formula; case; functional; remark; result
In-As bond breaking by HCl(aq) in InAs modeled as an InCl2(H2O)-AsH2 cluster; explicit solvation by 3 extra waters, 1 molar etchant in preassociated form, bond from metal to entering group formed first; ωB97M-V/C-PCM//B3LYP-D4; "this method missed its lab check; the change with temperature is unreliable; the metal has fewer neighbors than in many solids, so may react far more easily than its film; the metal may hold too few waters; ωB97M-V's barriers on metals are below measured ones"; log10 of the Eyring rate per bond in s⁻¹ (80 °C, 1 mol/L of preassociated etchant) 4.5
Hf-O bond scission by aqueous HF2⁻ in HfF3-OSi(OH)3 (a model cluster for Hf silicate); 3 additional explicit water molecules, 1 M etchant, pathway in which the metal first binds the incoming group; LC-ωPBE-D3(BJ)/SMD//B3LYP-D4; "this method missed its lab check; the change with temperature is unreliable; the metal has fewer neighbors than in many solids, so may react far more easily than its film; the metal may hold too few waters; ωB97M-V's barriers on metals are below measured ones; forms with a further bridge, which can be much lower, were left out"; log10 of the Eyring rate per bond in s⁻¹ (80 °C, 1 mol/L of etchant) 6.3
aqueous cleavage of the Si-Si bond of SiF-Si under the dimer of a nine-atom cage cut from Si(100) and capped with H (a cluster model of silicon) by HF; associative pathway, 3 additional explicit waters, etchant concentration 1 mol/L; LC-ωPBE-D3(BJ)/SMD//B3LYP-D4; "this method missed its lab check; the change with temperature is unreliable"; log10 of the Eyring rate per bond in s⁻¹ (80 °C, 1 mol/L of etchant) -3.4
the aqueous cleavage of the Ge-Ge bond of GeH(GeH3)(OH)-GeH3 (a cluster model of germanium) by water; 3 further explicit waters, in pure water, direct path with no adduct; PBE0-D3(BJ)/SMD//B3LYP-D4; "this method missed its lab check; the change with temperature is unreliable; ωB97M-V's barriers for Ge and SiGe are far above those from measured etch rates"; "log10 of the Eyring rate per bond in s⁻¹ (80 °C, in pure water) -9.3; log10 of the Eyring rate per bond in s⁻¹ (160 °C, in pure water) -6.6"